{"formula": "ordered Ag₂Al₀.₅Ga₀.₅", "sg": "#26", "xc": "DFT-r2SCAN", "volumetric mass density [g cm⁻³]": 8.772, "mean NN distance [Å]": 2.730, "lattice constant a [Å]": 3.176, "cell length b [Å]": 9.240, "c-axis length [Å]": 6.815, "average distance from the Ag site to its first coordination shell [Å]": 2.890}
{"formula": "MnSn3O8", "sg": "R-3m", "xc": "rev-vdW-DF2", "volumetric mass density [g cm⁻³]": 6.005, "mean NN distance [Å]": 2.010, "lattice constant a [Å]": 6.325, "c-axis length [Å]": 12.91, "average distance from the Sn site to its 6 nearest neighbors [Å]": 2.105}
{"formula": "Mn-Ni-Cu compound Mn₅NiCu₄", "sg": "#156", "xc": "DFT-PBEsol", "remark": "not the ground state", "volumetric mass density [g cm⁻³]": 8.940, "mean NN distance [Å]": 2.441, "lattice constant a [Å]": 2.472, "c-axis length [Å]": 20.63, "average distance from the Mn site to its 12 nearest neighbors [Å]": 2.477}
{"formula": "SO2", "sg": "P42/mnm", "xc": "r2SCAN+D3(BJ)", "volumetric mass density [g cm⁻³]": 3.487, "mean NN distance [Å]": 1.935, "lattice constant a [Å]": 4.611, "c-axis length [Å]": 2.870, "shortest distance between sulfur and a neighbouring atom [Å]": 1.935, "experiment": "SO2 (phase not stated): density 1.9 g/cm³"}
{"formula": "B₂NAs", "sg": "#8", "xc": "DFT-r2SCAN", "volumetric mass density [g cm⁻³]": 4.490, "mean NN distance [Å]": 1.680, "lattice constant a [Å]": 12.83, "cell length b [Å]": 2.696, "c-axis length [Å]": 7.955, "angle between the a and c axes of the conventional cell [degrees]": 117.0}
{"formula": "VZrS₂Se₂", "sg": "#164", "xc": "rev-vdW-DF2", "volumetric mass density [g cm⁻³]": 4.763, "mean NN distance [Å]": 2.534, "lattice constant a [Å]": 3.528, "c-axis length [Å]": 11.78, "average distance from the Zr site to its 6 nearest neighbors [Å]": 2.544}
{"formula": "ordered WSe₀.₇₅Te₁.₂₅", "sg": "#8", "xc": "r2SCAN+rVV10", "volumetric mass density [g cm⁻³]": 9.257, "mean NN distance [Å]": 2.614, "lattice constant a [Å]": 28.55, "cell length b [Å]": 3.454, "c-axis length [Å]": 5.977, "angle between the a and c axes of the conventional cell [degrees]": 101.5}
{"formula": "Au-In-Pb compound Au₂In₄Pb", "sg": "#107", "xc": "DFT-r2SCAN", "volumetric mass density [g cm⁻³]": 10.46, "mean NN distance [Å]": 3.041, "lattice constant a [Å]": 3.380, "c-axis length [Å]": 29.46, "average distance from the Pb site to its 13 nearest neighbors [Å]": 3.401}
{"formula": "Fe-Pt-Cu-Ni compound FePtCuNi₂", "sg": "#8", "case": "R3m atomic arrangement with 20% mixed pairs", "xc": "DFT-PBEsol", "volumetric mass density [g cm⁻³]": 11.95, "mean NN distance [Å]": 2.493}
{"formula": "molybdenum titanium telluride Mo₂TiTe₆", "sg": "#12", "xc": "rev-vdW-DF2", "volumetric mass density [g cm⁻³]": 7.095, "mean NN distance [Å]": 2.716, "lattice constant a [Å]": 17.59, "cell length b [Å]": 3.571, "c-axis length [Å]": 8.107, "angle between the a and c axes of the conventional cell [degrees]": 112.5}
{"formula": "ordered AuTe₀.₅S₀.₅", "sg": "#36", "xc": "DFT-PBEsol", "volumetric mass density [g cm⁻³]": 9.811, "c-axis length [Å]": 8.086, "average distance from the Au site to its first coordination shell [Å]": 2.771}
{"formula": "mercury lead zinc telluride HgPbZn₂Te₄", "sg": "#12", "xc": "DFT-r2SCAN", "volumetric mass density [g cm⁻³]": 7.985, "mean NN distance [Å]": 2.924, "lattice constant a [Å]": 14.35, "cell length b [Å]": 4.229, "c-axis length [Å]": 7.292, "angle between the a and c axes of the conventional cell [degrees]": 99.71}
{"formula": "Cd2TlAlCl4", "sg": "Cm", "xc": "DFT-r2SCAN", "volumetric mass density [g cm⁻³]": 4.147, "mean NN distance [Å]": 2.471, "lattice constant a [Å]": 5.857, "cell length b [Å]": 12.57, "c-axis length [Å]": 6.535, "angle between the a and c axes of the conventional cell [degrees]": 95.54}
{"formula": "Nb-Ni compound NbNi₃", "sg": "#11", "xc": "DFT-r2SCAN", "volumetric mass density [g cm⁻³]": 9.271, "mean NN distance [Å]": 2.525, "lattice constant a [Å]": 4.501, "cell length b [Å]": 5.078, "c-axis length [Å]": 8.584, "angle between the a and c axes of the conventional cell [degrees]": 100.8}
{"formula": "Cd₂MgSSe₂", "sg": "#164", "xc": "DFT-r2SCAN", "volumetric mass density [g cm⁻³]": 5.709, "mean NN distance [Å]": 2.745, "lattice constant a [Å]": 3.921, "c-axis length [Å]": 9.596, "average distance from the Mg site to its 6 nearest neighbors [Å]": 2.742}
{"formula": "Mo-Cr-Mn compound Mo₂CrMn", "sg": "#225", "xc": "DFT-r2SCAN", "volumetric mass density [g cm⁻³]": 9.314, "mean NN distance [Å]": 2.586, "lattice constant a [Å]": 5.973, "average distance from the Mo site to its 8 nearest neighbors [Å]": 2.586}